Relaxed structures from a DFT study of Ge on Al's site at the Al core of the 30° Shockley partial in AlSb (F-43m)

They can include metastable forms and reference structures, such as a clean host or a free molecule. Learned potentials proposed many of the starting structures, and made any amorphous part.

The defect in the dipole's cell (Al287GeSb288, charge +1), relaxed in r2SCAN:
576
Lattice="23.3494 -21.4254 1.0394 22.1577 21.4254 -0.9375 0 0 17.4789" pbc="T T T"
Sb 13.612 10.249 -0.401
Al 16.154 11.129 -0.264
Al 31.293 11.138 -0.332
Sb 18.729 6.684 -0.213
Sb 26.306 6.671 -0.181
Al 21.258 7.564 -0.178
Al 28.818 7.559 -0.242
Sb 21.229 10.238 -0.192
Sb 28.789 10.228 -0.243
Al 23.754 11.123 -0.187
Sb 16.185 13.812 -0.237
Al 18.725 14.696 -0.158
Al 26.273 14.688 -0.181
Al 18.8 4.012 -0.141
Al 26.378 4 -0.124
Sb 23.755 13.798 -0.147
Sb 18.794 17.373 -0.066
Sb 26.299 17.364 -0.097
Al 24.001 0.435 0.037
Al 16.574 0.456 0.046
Al 21.333 18.282 -0.038
Sb 14.119 -0.489 0.136
Al 14.143 -3.17 0.299
Al 29.273 -3.119 0.25
Sb 31.911 -7.56 0.42
Sb 34.449 -3.913 0.409
Al 11.685 -6.869 0.5
Al 34.443 -6.624 0.524
Sb 11.713 -4.239 0.508
Sb 9.136 -7.633 0.641
Al 6.644 -3.152 0.772
Al 36.995 -3.085 0.919
Sb 6.696 -0.459 0.932
Al 4.248 0.486 1.044
Sb 44.897 -0.461 1.165
Al 42.402 0.454 1.229
Sb 4.609 3.142 1.32
Sb 37.193 -0.397 1.424
Al 7.178 4.011 1.395
Sb 7.238 6.691 1.495
Al 37.6 4.069 1.621
Sb 37.613 6.732 1.658
Al 9.79 7.546 1.702
Sb 12.44 3.073 1.825
Sb 35.063 3.261 1.831
Al 32.581 7.619 1.799
Sb 32.569 10.278 1.829
Al 12.345 11.166 1.76
Sb 14.911 6.682 1.867
Sb 30.088 6.687 1.936
Sb 17.43 10.246 1.934
Sb 10.437 -0.671 1.996
Al 14.968 4.004 1.951
Al 30.14 4.016 1.997
Sb 22.524 6.672 2.016
Al 17.447 7.568 1.958
Al 25.043 7.559 2.005
Sb 25.011 10.231 1.995
Al 19.963 11.129 1.991
Al 27.528 11.116 1.95
Sb 19.979 13.806 2.031
Sb 27.521 13.786 1.986
Al 22.507 14.698 2.049
Sb 32.764 -0.426 2.127
Sb 20.074 3.114 2.067
Sb 27.643 3.109 2.066
Al 22.595 4 2.079
Sb 22.56 17.374 2.141
Al 25.084 18.282 2.116
Sb 25.304 -0.459 2.217
Al 20.239 0.447 2.243
Al 27.811 0.44 2.175
Sb 17.732 -0.45 2.292
Al 12.822 0.446 2.253
Sb 20.405 -18.293 2.394
Al 22.928 -17.386 2.358
Sb 22.995 -14.711 2.441
Al 22.992 -6.689 2.449
Sb 22.93 -4.015 2.375
Al 17.879 -3.123 2.404
Al 25.451 -3.129 2.38
Al 17.973 -13.81 2.507
Al 25.525 -13.819 2.452
Sb 17.975 -11.139 2.533
Sb 25.552 -11.141 2.483
Al 20.494 -10.25 2.484
Al 28.085 -10.254 2.53
Sb 20.471 -7.577 2.466
Sb 28.081 -7.572 2.501
Al 15.422 -6.706 2.55
Sb 15.378 -4.032 2.499
Sb 30.578 -3.99 2.481
Al 33.116 -3.081 2.545
Al 30.616 -6.678 2.581
Al 10.4 -3.285 2.619
Sb 33.166 -11.181 2.689
Al 12.936 -10.288 2.674
Sb 12.922 -7.626 2.71
Sb 35.718 -7.559 2.739
Ge 35.071 0.739 2.684
Al 7.874 -6.758 2.841
Sb 7.886 -4.094 2.905
Al 38.268 -6.707 2.976
Al 8.162 0.456 3.002
Sb 38.328 -4.021 3.066
Al 40.895 -3.15 3.168
Sb 3.078 -0.461 3.237
Al 0.587 0.46 3.3
Sb 41.165 -0.479 3.397
Al 38.69 0.424 3.529
Sb 8.501 3.082 3.563
Sb 38.821 3.114 3.76
Al 11.079 3.91 3.943
Sb 11.075 6.614 3.916
Al 36.371 7.616 3.863
Al 33.831 4.196 4.017
Sb 33.83 6.828 3.992
Al 13.609 7.551 4.029
Sb 13.612 10.247 3.971
Al 31.308 11.137 4.035
Al 28.825 7.573 4.127
Sb 28.795 10.242 4.125
Al 16.151 11.135 4.107
Sb 16.174 13.821 4.138
Sb 16.255 3.113 4.177
Sb 31.399 3.124 4.176
Al 18.79 4.001 4.234
Al 26.378 4.002 4.246
Sb 18.723 6.676 4.159
Sb 26.315 6.674 4.187
Al 21.253 7.561 4.194
Sb 21.23 10.237 4.178
Al 23.755 11.126 4.184
Sb 23.766 13.803 4.221
Al 18.716 14.697 4.219
Al 26.288 14.697 4.189
Al 31.5 0.44 4.332
Sb 23.871 3.109 4.273
Sb 18.773 17.374 4.32
Sb 26.341 17.376 4.27
Al 21.311 18.28 4.339
Sb 21.538 -0.454 4.416
Sb 29.017 -0.463 4.404
Al 16.408 0.449 4.444
Al 24.04 0.44 4.394
Sb 24.166 -18.289 4.538
Al 19.168 -17.388 4.599
Al 26.704 -17.385 4.553
Sb 26.782 -14.708 4.641
Al 21.739 -13.817 4.634
Sb 24.261 -7.578 4.643
Sb 19.152 -4.019 4.585
Sb 26.732 -4.022 4.588
Al 21.662 -3.124 4.551
Al 29.257 -3.125 4.633
Sb 13.879 -0.47 4.563
Sb 19.219 -14.713 4.675
Al 29.322 -13.824 4.709
Sb 21.753 -11.141 4.666
Sb 29.36 -11.141 4.729
Al 16.722 -10.253 4.729
Al 24.278 -10.253 4.664
Sb 16.699 -7.585 4.719
Al 19.211 -6.69 4.652
Al 26.79 -6.696 4.671
Al 14.099 -3.14 4.673
Sb 14.215 -11.157 4.826
Al 31.9 -10.255 4.849
Sb 31.917 -7.558 4.791
Sb 34.493 -3.919 4.787
Al 11.626 -6.696 4.877
Al 34.454 -6.63 4.891
Sb 11.591 -3.999 4.892
Sb 9.131 -7.62 5.01
Al 6.709 -3.157 5.137
Sb 6.974 -0.475 5.242
Al 37.072 -3.122 5.26
Al 35.135 0.723 5.3
Al 4.445 0.454 5.376
Sb 44.821 -0.462 5.563
Al 42.327 0.453 5.644
Sb 37.434 -0.484 5.702
Sb 4.639 3.127 5.68
Al 7.196 4.002 5.744
Sb 7.249 6.685 5.852
Al 37.62 4.098 5.957
Sb 37.632 6.753 6.027
Sb 35.121 3.25 6.114
Al 9.796 7.546 6.064
Al 12.344 11.169 6.13
Sb 12.399 3.047 6.218
Sb 14.898 6.663 6.242
Al 32.575 7.63 6.21
Sb 32.566 10.286 6.213
Al 14.945 3.979 6.331
Al 30.128 4.021 6.349
Sb 30.083 6.692 6.307
Al 17.437 7.558 6.329
Sb 17.426 10.238 6.301
Al 27.527 11.112 6.323
Sb 32.955 -0.399 6.446
Sb 20.081 3.115 6.434
Sb 27.634 3.11 6.438
Al 22.6 4.001 6.449
Sb 22.526 6.673 6.384
Al 25.046 7.557 6.373
Sb 25.01 10.229 6.364
Al 19.961 11.123 6.36
Sb 19.982 13.801 6.397
Sb 27.515 13.781 6.363
Al 22.51 14.696 6.414
Sb 22.568 17.373 6.501
Al 25.092 18.286 6.471
Sb 17.762 -0.456 6.593
Sb 25.273 -0.462 6.608
Al 20.261 0.447 6.575
Al 27.77 0.44 6.581
Al 22.915 -17.386 6.734
Sb 20.39 -18.294 6.773
Sb 22.989 -14.711 6.813
Al 25.517 -13.813 6.824
Sb 20.471 -7.573 6.842
Al 22.991 -6.689 6.823
Sb 15.381 -4.038 6.84
Sb 22.926 -4.016 6.751
Sb 30.592 -3.988 6.846
Al 17.881 -3.127 6.758
Al 25.446 -3.131 6.755
Al 12.666 0.428 6.806
Al 17.985 -13.796 6.875
Sb 17.981 -11.128 6.908
Sb 25.549 -11.137 6.852
Al 28.084 -10.252 6.903
Al 20.498 -10.245 6.857
Sb 28.084 -7.57 6.87
Al 15.427 -6.711 6.904
Al 30.62 -6.675 6.95
Al 33.126 -3.057 6.89
Al 12.935 -10.29 7.01
Sb 12.925 -7.63 7.004
Sb 33.167 -11.181 7.057
Sb 35.714 -7.558 7.115
Al 7.868 -6.769 7.22
Al 10.374 -3.28 7.195
Sb 7.864 -4.108 7.313
Al 38.26 -6.702 7.361
Sb 38.31 -4.019 7.472
Sb 3.124 -0.454 7.53
Al 40.869 -3.135 7.553
Al 0.627 0.46 7.618
Al 8.001 0.484 7.559
Sb 10.369 -0.663 7.811
Sb 41.044 -0.455 7.816
Al 38.543 0.487 7.969
Sb 8.462 3.112 7.955
Sb 38.785 3.157 8.138
Al 36.364 7.623 8.231
Al 11.055 3.925 8.325
Al 33.859 4.054 8.349
Sb 11.065 6.625 8.289
Sb 33.857 6.724 8.349
Sb 13.612 10.248 8.34
Al 13.604 7.554 8.399
Al 31.293 11.138 8.409
Sb 16.276 3.113 8.544
Sb 31.385 3.138 8.528
Sb 18.729 6.685 8.528
Al 28.819 7.559 8.503
Sb 21.229 10.239 8.549
Sb 28.789 10.229 8.497
Al 16.154 11.129 8.477
Sb 16.183 13.812 8.506
Al 31.606 0.48 8.612
Sb 23.867 3.106 8.647
Al 18.8 4.013 8.6
Al 26.377 4 8.622
Sb 26.307 6.67 8.56
Al 21.258 7.565 8.563
Al 23.753 11.124 8.554
Sb 23.754 13.799 8.594
Al 18.723 14.698 8.583
Al 26.272 14.689 8.56
Sb 26.298 17.364 8.645
Sb 29.103 -0.452 8.738
Sb 18.791 17.375 8.677
Al 21.329 18.283 8.703
Sb 21.491 -0.453 8.797
Al 24.001 0.435 8.777
Al 16.575 0.457 8.787
Sb 24.176 -18.289 8.899
Al 26.714 -17.388 8.909
Al 21.647 -3.123 8.922
Sb 14.119 -0.489 8.876
Al 19.15 -17.387 8.976
Sb 19.215 -14.711 9.048
Sb 26.786 -14.712 9.001
Al 21.735 -13.818 9.007
Sb 21.756 -11.142 9.037
Al 24.28 -10.252 9.035
Sb 24.267 -7.576 9.012
Al 19.197 -6.687 9.024
Al 26.795 -6.691 9.039
Sb 19.134 -4.013 8.957
Sb 26.742 -4.015 8.955
Al 14.143 -3.17 9.039
Al 29.269 -3.119 8.994
Al 29.328 -13.836 9.072
Sb 29.36 -11.15 9.096
Al 16.71 -10.251 9.101
Sb 16.682 -7.58 9.092
Sb 14.192 -11.135 9.197
Al 31.899 -10.259 9.217
Sb 31.912 -7.562 9.161
Al 11.686 -6.868 9.239
Sb 11.713 -4.239 9.247
Sb 34.467 -3.911 9.156
Al 34.443 -6.619 9.263
Sb 9.137 -7.633 9.381
Al 6.644 -3.153 9.513
Al 37.027 -3.069 9.651
Sb 6.695 -0.46 9.674
Al 4.246 0.485 9.787
Sb 44.891 -0.461 9.904
Al 42.392 0.45 9.971
Sb 37.195 -0.408 10.106
Sb 4.608 3.141 10.061
Al 7.177 4.011 10.135
Sb 7.238 6.691 10.235
Al 37.578 4.088 10.357
Sb 37.622 6.747 10.396
Al 9.789 7.546 10.441
Sb 35.074 3.257 10.542
Al 32.586 7.616 10.542
Al 12.343 11.169 10.5
Sb 12.44 3.073 10.565
Sb 14.911 6.682 10.607
Sb 32.57 10.275 10.568
Sb 10.437 -0.671 10.737
Al 14.968 4.005 10.691
Al 30.152 4.006 10.742
Sb 30.093 6.68 10.675
Al 17.446 7.57 10.699
Al 25.045 7.558 10.746
Sb 17.428 10.248 10.676
Sb 25.012 10.23 10.735
Al 19.962 11.131 10.732
Al 27.529 11.116 10.691
Sb 27.521 13.786 10.727
Sb 32.743 -0.455 10.847
Sb 20.075 3.114 10.807
Sb 27.65 3.107 10.805
Al 22.596 3.999 10.82
Sb 22.525 6.672 10.756
Sb 19.976 13.809 10.772
Al 22.505 14.699 10.789
Al 27.814 0.437 10.916
Sb 22.557 17.376 10.883
Al 25.081 18.282 10.857
Sb 25.305 -0.459 10.956
Sb 17.735 -0.45 11.032
Al 12.822 0.446 10.993
Al 20.242 0.447 10.984
Sb 20.399 -18.296 11.135
Al 22.921 -17.389 11.098
Sb 22.93 -4.015 11.114
Al 17.88 -3.122 11.143
Al 25.45 -3.129 11.119
Sb 22.993 -14.714 11.181
Al 17.976 -13.8 11.246
Al 25.521 -13.824 11.192
Sb 25.547 -11.146 11.222
Al 20.496 -10.246 11.223
Sb 20.472 -7.574 11.205
Sb 28.072 -7.584 11.239
Al 22.992 -6.687 11.188
Sb 15.379 -4.031 11.239
Sb 30.563 -4.013 11.218
Sb 17.979 -11.132 11.272
Al 28.079 -10.262 11.27
Al 15.422 -6.706 11.289
Al 30.604 -6.692 11.32
Al 33.087 -3.08 11.268
Al 35.055 0.718 11.343
Sb 33.165 -11.181 11.429
Al 12.936 -10.286 11.414
Sb 12.922 -7.625 11.45
Al 10.4 -3.286 11.359
Sb 35.716 -7.557 11.479
Al 7.875 -6.761 11.582
Sb 7.887 -4.096 11.646
Al 38.264 -6.703 11.719
Al 8.162 0.456 11.741
Sb 38.324 -4.023 11.811
Al 40.887 -3.143 11.91
Sb 3.071 -0.46 11.979
Al 0.576 0.458 12.043
Sb 41.148 -0.473 12.14
Al 38.656 0.405 12.242
Sb 8.501 3.082 12.303
Sb 38.802 3.105 12.488
Al 36.367 7.617 12.598
Al 11.078 3.91 12.683
Al 33.863 4.182 12.735
Sb 11.074 6.615 12.656
Sb 33.831 6.818 12.734
Sb 13.611 10.249 12.711
Al 13.609 7.553 12.768
Al 16.15 11.139 12.85
Al 31.312 11.13 12.778
Sb 16.255 3.112 12.917
Sb 31.424 3.108 12.909
Sb 18.723 6.676 12.898
Sb 26.319 6.672 12.927
Al 21.253 7.561 12.933
Al 28.831 7.57 12.865
Sb 21.23 10.237 12.917
Sb 28.797 10.24 12.865
Al 23.755 11.126 12.923
Sb 16.171 13.825 12.882
Al 26.288 14.697 12.928
Sb 23.874 3.108 13.013
Al 18.79 4.001 12.973
Al 26.383 3.998 12.985
Sb 23.766 13.804 12.96
Al 18.712 14.701 12.96
Sb 26.341 17.376 13.009
Sb 29.02 -0.463 13.146
Al 24.049 0.439 13.137
Al 31.514 0.414 13.053
Sb 18.767 17.378 13.062
Al 21.305 18.282 13.081
Sb 21.544 -0.453 13.157
Al 16.409 0.449 13.184
Sb 24.162 -18.29 13.278
Al 19.147 -17.395 13.336
Al 26.701 -17.386 13.293
Sb 19.153 -4.018 13.324
Sb 26.729 -4.025 13.327
Al 21.663 -3.124 13.291
Sb 13.88 -0.471 13.302
Sb 19.216 -14.717 13.413
Sb 26.78 -14.71 13.381
Al 21.734 -13.82 13.374
Al 29.32 -13.826 13.449
Sb 21.751 -11.144 13.406
Al 24.276 -10.255 13.403
Sb 24.259 -7.58 13.382
Al 19.212 -6.689 13.392
Al 26.787 -6.699 13.41
Al 14.1 -3.141 13.413
Al 29.252 -3.125 13.366
Sb 29.359 -11.142 13.468
Al 16.722 -10.252 13.469
Sb 16.7 -7.584 13.458
Sb 31.915 -7.56 13.528
Sb 34.482 -3.909 13.515
Sb 14.216 -11.156 13.566
Al 31.899 -10.256 13.588
Al 11.627 -6.698 13.617
Al 34.448 -6.617 13.627
Sb 11.592 -4.001 13.632
Sb 9.133 -7.626 13.752
Al 6.709 -3.158 13.876
Al 37.062 -3.103 13.997
Sb 6.973 -0.475 13.981
Al 35.113 0.715 13.955
Al 4.443 0.455 14.114
Sb 44.806 -0.461 14.308
Sb 37.421 -0.474 14.449
Al 42.307 0.451 14.387
Sb 4.639 3.127 14.419
Al 7.196 4.002 14.484
Sb 7.249 6.685 14.592
Al 37.604 4.094 14.686
Sb 37.631 6.75 14.761
Al 9.796 7.547 14.804
Sb 35.119 3.228 14.857
Al 12.343 11.173 14.869
Sb 12.399 3.047 14.958
Sb 14.898 6.663 14.981
Sb 30.087 6.687 15.046
Al 32.584 7.615 14.952
Sb 17.426 10.238 15.04
Sb 32.57 10.275 14.958
Al 14.945 3.979 15.07
Al 30.139 4.015 15.067
Sb 22.527 6.672 15.122
Al 17.437 7.558 15.068
Al 25.047 7.556 15.109
Sb 25.011 10.228 15.103
Al 19.961 11.123 15.099
Al 27.528 11.111 15.06
Sb 19.982 13.801 15.134
Sb 27.516 13.78 15.101
Sb 32.962 -0.395 15.194
Sb 20.081 3.115 15.173
Sb 27.642 3.107 15.177
Al 22.601 4 15.186
Al 22.51 14.696 15.153
Sb 22.569 17.373 15.238
Al 25.092 18.286 15.21
Sb 17.763 -0.456 15.332
Al 20.262 0.446 15.315
Al 27.785 0.437 15.324
Sb 25.284 -0.461 15.355
Sb 20.381 -18.296 15.51
Al 22.908 -17.388 15.473
Sb 22.928 -4.016 15.492
Al 17.881 -3.128 15.497
Al 25.448 -3.131 15.494
Al 12.666 0.428 15.545
Sb 22.986 -14.712 15.553
Al 17.983 -13.798 15.611
Al 25.514 -13.815 15.564
Sb 17.981 -11.129 15.647
Sb 25.547 -11.138 15.592
Al 28.082 -10.253 15.642
Al 20.498 -10.245 15.596
Sb 20.471 -7.573 15.582
Sb 28.081 -7.573 15.609
Al 15.427 -6.712 15.644
Al 22.991 -6.689 15.562
Sb 15.381 -4.039 15.579
Sb 30.585 -3.993 15.579
Al 33.111 -3.045 15.615
Sb 12.926 -7.633 15.745
Al 30.616 -6.677 15.685
Sb 33.167 -11.18 15.797
Al 12.936 -10.293 15.75
Sb 35.711 -7.552 15.851
Al 10.374 -3.281 15.934
Al 7.869 -6.77 15.958
Al 38.255 -6.693 16.105
Sb 7.864 -4.109 16.051
Sb 38.298 -4.004 16.214
Al 40.862 -3.132 16.296
Sb 3.123 -0.454 16.269
Al 8.001 0.484 16.297
Al 0.626 0.46 16.355
Sb 10.37 -0.663 16.549
Sb 41.027 -0.453 16.578
Al 38.52 0.499 16.69
Sb 8.463 3.113 16.693
Sb 38.783 3.161 16.868
Sb 11.065 6.625 17.029
Al 36.366 7.615 16.965
Al 11.056 3.925 17.065
Al 33.857 4.028 17.061
Sb 33.864 6.705 17.105
Al 13.604 7.554 17.138
Al 31.625 0.495 17.327
Sb 16.276 3.113 17.283
Sb 31.377 3.145 17.268
Sb 23.867 3.106 17.385
Sb 21.491 -0.453 17.537
Sb 29.124 -0.451 17.495
Sb 24.176 -18.289 17.636
Al 26.714 -17.387 17.647
Al 19.152 -17.387 17.715
Sb 26.786 -14.711 17.74
Al 21.734 -13.818 17.747
Sb 19.134 -4.015 17.697
Sb 26.745 -4.013 17.696
Al 21.647 -3.124 17.662
Sb 19.213 -14.712 17.785
Al 29.328 -13.835 17.812
Sb 21.756 -11.142 17.776
Sb 29.36 -11.149 17.835
Al 16.709 -10.255 17.84
Al 24.281 -10.251 17.775
Sb 16.681 -7.583 17.832
Sb 24.269 -7.575 17.752
Al 19.197 -6.689 17.764
Al 26.797 -6.69 17.779
Sb 14.192 -11.142 17.938
Al 31.899 -10.259 17.957
